{"compound": "interstitial O near the interface of amorphous HfO2 on amorphous InGaZn4O7", "system": "0.5 Å into the amorphous InGaZn4O7 from interface 1, bonded to 1 Ga + 1 In + 2 Zn at charge 0, bonded to 1 Ga + 1 In + 2 Zn at charge -2", "method": "HISS", "remark": "one site in one model; includes a wider rearrangement of the stack; the defect moves or rebonds away from this site; the same calculation in HSE06 missed its lab check", "disproportionation energy U_eff for 2 D^q → D^(q+1) + D^(q−1), q = -1 [eV]": -0.77}